pristine p(2×2)-reconstructed Ge(100) with buckled dimers, surface Ge atom (bonded to 3 Ge, and to C of the adsorbate; 0.7 Å below the adsorbate-free surface's top heavy atom) beside intact adsorbed CO, adsorbed at an areal density of 0.78/nm² by r2SCAN on r2SCAN+rVV10 geometries => ground-state partial charge on Ge from Bader analysis 0.20 e, Bader charge of Ge with the core hole (hole charge included) 0.10 e
rhodium silicide (RhSi) (space group Pnma), germanium hopping between interstitial positions, lattice constants ordered as b < a < c by r2SCAN meta-GGA => QTAIM charge of Ge in the ground-state configuration 0.27 e, Ge magnetic moment in the lowest-energy configuration 0 Bohr magnetons, relaxation volume Ω_rel of the lowest-energy state 17.9 Å^3, minimum Ge-Si distance in the ground state 2.39 angstrom, minimum Ge-Rh distance in the ground state 2.40 angstrom
interstitial Ge in phosphosilicate glass, one P to every eight Si, charge +2 e, most stable site in each amorphous cell, cell-averaged by r2SCAN meta-GGA (remark: the glass is a bond-switching model) => QTAIM charge of Ge 1.45 e, net spin magnetization 0.0 Bohr magnetons